{"formula": "monoclinic CaCdI4", "sg": "P2/m, No. 10", "xc": "PBE+D3(BJ)", "remark": "without LO-TO splitting", "highest-frequency Γ mode without LO–TO splitting [cm⁻¹]": 203}
{"formula": "monoclinic Pt3Zn3Ge2", "sg": "Pm, No. 6", "case": "Mg_Zn defect (next to 5 Pt and 1 Zn), 16.7% Mg", "xc": "DFT-r2SCAN", "D(E) averaged from about 0.4 eV below to about 0.4 eV above EF [states/eV per atom]": 0.301}
{"formula": "monoclinic ordered AlP0.2As0.8", "sg": "Cm, No. 8", "xc": "DFT-PBEsol", "a-axis length [Å]": 13.22, "lattice constant b [Å]": 3.988, "lattice parameter c [Å]": 9.764}
{"formula": "monoclinic ordered Sb2Se0.5Te2.5", "sg": "Cm, No. 8", "xc": "PBE+D3(BJ)", "a-axis length [Å]": 19.89, "lattice constant b [Å]": 4.230, "lattice parameter c [Å]": 7.327, "density [g cm⁻³]": 6.535, "average nearest-neighbor distance ⟨dNN⟩ [Å]": 2.967, "β (conventional cell) [deg]": 97.05}